RbNa₂Cu₃P₂ (rubidium sodium copper phosphide) in #166 by r2SCAN → compression modulus 35 GPa
Sc₄Ta₂C₅ (scandium tantalum carbide) in #12 by r2SCAN → compression modulus 175 GPa
ZrCoGe in Pnma by r2SCAN → compression modulus 149 GPa
RbHf3N4 in R-3m by r2SCAN → compression modulus 162 GPa
SrHgTe₂ (strontium mercury telluride) in #140 by r2SCAN+rVV10 → compression modulus 40 GPa
Cu in Fm-3m by r2SCAN → compression modulus 163 GPa [experimental value: bulk modulus = 137.8 GPa]
Pb₄Fe₃O₈Cl in #127 by r2SCAN+U → compression modulus 91 GPa
CsSc₂Zr₁₄Ga₄Si₁₀Sb₂ in #65 by r2SCAN → compression modulus 100 GPa
Al4SnO8 in C2/m by r2SCAN → compression modulus 166 GPa
Zr3N2S2 in R-3m by r2SCAN+D4 → compression modulus 73 GPa
La2ThAlC in P4/mmm by PBEsol → compression modulus 69 GPa
BAsO₃ in #198 by r2SCAN → compression modulus 7 GPa